crystal  space group  method  remark  formation energy [eV/atom]
ordered Mg0.25Zn0.75Se0.25Te0.75  Cm, no. 8  PBEsol  -  -0.55
ordered In0.4Ga0.6As0.4Sb0.6  Imm2, no. 44  r²SCAN+D3(BJ)-ATM+SOC  doubtful: it includes the strain energy of another functional's geometry  -0.25
BaCaZnIn  F-43m, no. 216  PBEsol  -  -0.29
Ca3IrAl3Si2  P-62m, no. 189  rVV10  -  -0.55
ordered Al0.625In0.125Ga0.25P0.25As0.75  Cm, no. 8  r2SCAN  -  -0.56
Sn2PbP2Se6  P-3, no. 147  TM  doubtful: the cell isn't fully relaxed  -0.24
Ga2AlN2P  P63mc  HSE06  -  -0.55
TiRu5Si4  P4/mmm, no. 123  r²SCAN+D3(BJ)-ATM  doubtful: it includes the strain energy of another functional's geometry  -0.73
ZrZn3  P63/mmc, no. 194  PET-OMat-S (machine-learned potential)  -  -0.30
NbTa6W2  Immm, no. 71  MACE-MPA-0 (machine-learned potential)  -  -0.06
TiMnAl2  P4/mmm  HSE06  doubtful: it includes the strain energy of another functional's geometry  -0.30
HfSc5Au8  Cmmm, no. 65  r²SCAN+SOC  doubtful: it includes the strain energy of another functional's geometry  -0.74
Hf2TiRu6Fe3C3  C2/m, no. 12  PET-OMat-S (machine-learned potential)  -  -0.30
Co3Pd2  P63/mmc, no. 194  HSE06  -  -0.19
Ca3MgO12  C2  PBEsol  -  -1.45
Mg4TiIn  Amm2, no. 38  PBEsol  -  0.07